{"compound": "hexagonal Ga2Pt4HfY", "space_group": "No. 187", "method": "PET-OMat-S (machine-learned potential)", "remark": "without LO-TO splitting", "highest-frequency Γ mode without LO–TO splitting [cm-1]": 205}
{"compound": "orthorhombic FeNbP", "space_group": "No. 62", "method": "r2SCAN-L", "remark": "doubtful: it includes the strain energy of another functional's geometry", "ΔEf [eV per atom]": -0.80}
{"compound": "hexagonal Co3Rh3Mo2", "space_group": "No. 187", "system": "substitutional manganese impurity at the cobalt site (MnCo), 1 in 9", "method": "DFT-r2SCAN", "substitutional energy [eV]": -0.01}
{"compound": "tetragonal SnPt7Sb2", "space_group": "No. 139", "system": "(100) facet, 4.0 Å film", "method": "DFT-PBEsol", "specific surface energy [J/m²]": 1.46}
{"compound": "tetragonal Co5Fe2Ti", "space_group": "No. 139", "method": "EAM (force field)", "Hill-averaged shear modulus GH [GPa]": 59.17, "E_VRH [GPa]": 160.2, "second-order elastic constant C11 [GPa]": 308.2, "second-order elastic constant C12 [GPa]": 71.19, "second-order elastic constant C13 [GPa]": 167.8, "second-order elastic constant C33 [GPa]": 213.7}
{"compound": "Al2Ni2PtRu", "system": "(110) thin film, about 8 Å thick", "method": "optPBE-vdW", "work function Φ [eV]": 4.99}
{"compound": "orthorhombic ordered Zr0.5Ti0.5TaSi4", "space_group": "No. 25", "method": "DFT-HSE06", "electronic density of states near the Fermi level (within about 0.4 eV) [states/eV per atom]": 0.324}
{"compound": "monoclinic ScYC3N6", "space_group": "No. 8", "method": "DFT-HSE06", "remark": "doubtful: it includes the strain energy of another functional's geometry", "enthalpy of mixing ΔH_mix from the C2/m end members Y2C3N6 and Sc2C3N6 [meV/atom]": 11.49}